1. tetragonal Ga2 Ni1 Rh3 in P4/mmm, Pb atom occupying a Ga lattice site, 1 out of 8: r2SCAN electronic density of states near the Fermi level (within about 0.4 eV) 0.547 states/eV per atom, spin polarization ratio near the Fermi energy -43.27 %, net magnetic moment of the simulation cell (spin only) 6.401 μB, highest spin magnetic moment among all atomic sites 0.973 μB
2. tetragonal Al4 Ru5 Ti1 in P4/mmm: PET-OMAD-S (machine-learned potential) lowest zone-center optical phonon frequency (negative if imaginary) 77.33 cm⁻¹
3. triclinic Al1 C4 Cs2 Ga1 O12 in P-1: LDA (remark: doubtful) me* 1.34 mₑ
4. tetragonal Mg1 Pd8 in I4/mmm, (100) face, 8.3-Å-thick slab: PBEsol electronic density of states near the Fermi level (within about 0.2 eV) 1.499 states/eV per atom
5. PtAgCuAl3 in Pmm2, neutral Al-on-Cu antisite, 24-atom cell: r2SCAN+SOC electronic density of states near the Fermi level (within about 0.4 eV) 0.366 states/eV per atom
6. α-Co2Si: LDA electronic density of states near the Fermi level (within about 0.4 eV) 0.989 states/eV per atom, highest spin magnetic moment among all atomic sites 0.002 μB
7. monoclinic Cs1 H1 Se1 in P21/m, (100) face, 9.5-Å-thick slab: PBEsol IP 4.11 eV
8. rhombohedral N2 O2 Pt1 in R-3m, Au atom occupying a Pt lattice site, 1 out of 7: LDA+U net magnetic moment of the simulation cell (spin only) 1 μB, highest spin magnetic moment among all atomic sites 0.336 μB
9. CaMnIn5 in P4/mmm, neutral Ca vacancy, 28-atom cell, from the pure elements: PBEsol formation energy E_f 2.09 eV
10. tetragonal As1 B1 Si2 in I-42d: LAK (remark: doubtful) me* 0.31 mₑ
11. CaLa2Au6 in P6/mmm: PBEsol ΔEf -0.73 eV/atom
12. tetragonal Al2 Au1 La1 Pt1 in P4/nmm: PET-OMAD-S (machine-learned potential) lowest zone-center optical phonon frequency (negative if imaginary) 47.39 cm⁻¹
13. orthorhombic Ge1 Mn1 Sc1 in Pnma: PBEsol (remark: not the ground state) volume 15.8 Å³ per atom
14. Ni1 Pd3, (0001)-oriented slab, approximately 9 Å thick: SOGGA magnetization M 0.45 Bohr magnetons per atom
15. monoclinic Bi1 Pt16 Sb1 in C2/m: r2SCAN volume 16.1 Å³ per atom
16. Ag5Al3 in Cm, neutral H interstitial, 32-atom cell: r2SCAN electronic density of states near the Fermi level (within about 0.4 eV) 0.219 states/eV per atom
17. tetragonal Ca1 O2 Sr1 in P4/mmm: DD-r2SCANH calculated width of the largest electronic gap close to EF 6.314 eV, calculated highest occupied to lowest unoccupied eigenvalue gap 6.314 eV
18. tetragonal Nb1 Pd1 Ti1 Zn1 in P4mm, (110) face, 4.0-Å-thick slab: HSE06 calculated bandgap energy 0.00 eV
19. monoclinic Ag1 Au1 Sn2 in P21/m, (010) face, 6.5-Å-thick slab: BEEF-vdW (remark: doubtful) electronic density of states near the Fermi level (within about 0.2 eV) 0.405 states/eV per atom
20. MgLaRhGe2 in I-4m2, (100) surface, 6.2 Å film: EV93 E_vac − EF 3.23 eV
21. Ta5Ru in P4/mmm: r2SCAN+SOC (remark: doubtful: it includes the strain energy of another functional's geometry) ΔEf -0.21 eV/atom
22. BaN3Cl in P21/m, neutral N-on-Cl antisite, 30-atom cell: HLE16 (remark: doubtful) calculated width of the largest electronic gap close to EF 2.221 eV
23. Mg2Cd2Se3Te in R3m, (11-20) surface, 10.8 Å film: r2SCAN+D3(BJ)-ATM IP 5.69 eV
24. Zr3Te in P4/mmm, (110) surface, 7.8 Å film: PBEsol surface formation energy 1.40 J/m²